First-principles data

With HSE06, we obtain for magnesium antimonide (space group Ia-3) a calculated lowest direct bandgap of 1.77 eV, a calculated band-gap energy (incl. SOC) of 1.55 eV and a calculated minimum direct band gap with spin-orbit coupling of 1.55 eV. Measurements on Mg3Sb2 (α, P-3m1) find a band gap of 0.82 eV (298 K).

With r2SCAN, we obtain for Sn5As4Se (space group C2/m) an unscreened free-electron (Drude) plasma energy of 7.28 eV, a minimum unscreened ħω_p over polarizations of 7.14 eV, a lowest plasmon energy ħω_pl of 15.95 eV, a plasmonic quality factor −ε1/ε2 at 633 nm of 0.04, a solar absorptance of an opaque sample of 28 % and a luminous transmittance T_lum for a 10 nm thin film of 11 %.

Calculations on Hg2IBr (space group I4mm) with r²SCAN+rVV10 yield an occupation n_5d per Hg atom of 10, a barycentre of the filled part of the Hg 5d band referenced to the valence band edge Ev of -5.78 eV, an occupation n_5p per I atom of 5.5, a barycentre of the filled part of the I 5p band referenced to the valence band edge Ev of -1.73 eV, an occupation n_4p per Br atom of 5.6 and a barycentre of the filled part of the Br 4p band referenced to the valence band edge Ev of -1.97 eV.

Calculations on Pb2SiSe4 (space group P21/c) with r²SCAN+rVV10 yield an enthalpy of formation of -0.6 eV/atom.